## monoclinic SiTeS (space group P2_1/c)
r2SCAN+rVV10 results
net magnetic moment μ: 0.0 Bohr magnetons per atom

## rhombohedral MnZrO3 (space group R3c)
r2SCAN+U results
net magnetic moment μ: 0.0 Bohr magnetons per atom

## cubic Li3Nd3Mo2O12 (space group Ia-3d)
r²SCAN results
remark: 4f moments left out
net magnetic moment μ: 0.0 Bohr magnetons per atom

## Heusler Co2VSi
r²SCAN results
net magnetic moment μ: 0.8 Bohr magnetons per atom

## rhombohedral La6TaO12 (space group R-3)
r²SCAN results
net magnetic moment μ: 0.1 Bohr magnetons per atom

## monoclinic AgCdInS3 (space group P2_1)
r²SCAN results
net magnetic moment μ: 0.0 Bohr magnetons per atom

## Zr2IrZn (space group Fm-3m)
r²SCAN results
net magnetic moment μ: 0.0 Bohr magnetons per atom

## trigonal Ba4Cu (space group P-3m1)
vdW-DF3-opt2 results
net magnetic moment μ: 0.0 Bohr magnetons per atom

## Gd3Ga5O12 garnet
HSE06 results
remark: the magnetic order is undecided
net magnetic moment μ: 0.0 Bohr magnetons per atom

## orthorhombic Dy2Pd4Ga3 (space group Cmce)
r²SCAN results
remark: 4f moments left out
net magnetic moment μ: 0.0 Bohr magnetons per atom

## trigonal MoAl15C8 (space group P3m1)
r²SCAN results
net magnetic moment μ: 0.0 Bohr magnetons per atom

## triclinic Ag18Bi5RuSe18 (space group P1)
r2SCAN+rVV10 results
net magnetic moment μ: 0.0 Bohr magnetons per atom

## rhombohedral Bi2Te3 (space group R-3m)
r²SCAN results
net magnetic moment μ: 0.0 Bohr magnetons per atom

## tetragonal Ag16ZnGa6B8PoS32 (space group I-4)
r²SCAN results
net magnetic moment μ: 0.0 Bohr magnetons per atom

## hexagonal Sr3(BO3)As (space group P6_3/mmc)
r²SCAN results
net magnetic moment μ: 0.0 Bohr magnetons per atom

## orthorhombic Pt2NiSi (space group Pnma)
r²SCAN results
net magnetic moment μ: 0.0 Bohr magnetons per atom

## tetragonal BaLaO (space group P4/nmm)
r²SCAN results
remark: the magnetic order is undecided
net magnetic moment μ: 0.2 Bohr magnetons per atom

## Yb (space group Fm-3m)
r²SCAN results
net magnetic moment μ: 0.0 Bohr magnetons per atom

## orthorhombic BiCd2O2(AsO4) (space group Cmc2_1)
PBEsol results
net magnetic moment μ: 0.0 Bohr magnetons per atom

## tetragonal Sc2Tc (space group I4/mmm)
PBEsol results
net magnetic moment μ: 0.0 Bohr magnetons per atom

## LiPdBi (space group F-43m)
r²SCAN results
net magnetic moment μ: 0.0 Bohr magnetons per atom

## monoclinic Al2Te5 (space group C2/m)
optB86b-vdW results
net magnetic moment μ: 0.0 Bohr magnetons per atom

## tetragonal Ba3ZnON2 (space group P4/mmm)
r2SCAN+rVV10 results
net magnetic moment μ: 0.0 Bohr magnetons per atom

## orthorhombic Mg3Au2Zn (space group Cmmm)
r²SCAN results
net magnetic moment μ: 0.0 Bohr magnetons per atom

## orthorhombic CuMg2InS4 (space group Pmn2_1)
r2SCAN+rVV10 results
net magnetic moment μ: 0.0 Bohr magnetons per atom

## cubic La8YCu7O24 (space group Pm-3m)
r2SCAN+U results
net magnetic moment μ: 0.0 Bohr magnetons per atom

## tetragonal ZnZrN2 (space group I4_1/amd)
r2SCAN+rVV10 results
net magnetic moment μ: 0.0 Bohr magnetons per atom

## cubic Ti4As3 (space group I-43d)
r²SCAN results
net magnetic moment μ: 0.0 Bohr magnetons per atom

## monoclinic RuGe2 (space group C2/m)
PBEsol results
net magnetic moment μ: 0.0 Bohr magnetons per atom

## WC-type NbN (space group P-6m2)
r²SCAN results
net magnetic moment μ: 0.0 Bohr magnetons per atom

## WHg7As16 (space group P1)
r2SCAN+rVV10 results
remark: the magnetic order is undecided
net magnetic moment μ: 0.0 Bohr magnetons per atom

## Sc2ZnN (space group Cmcm)
PBEsol results
net magnetic moment μ: 0.0 Bohr magnetons per atom